First-principles data

Formula, Space group, Theory, Remark, Highest zone-center phonon [cm-1]
La2RhGa4Ge2, "I4/mmm, #139", MACE-MPA-0 (machine-learned potential), without LO-TO splitting, 218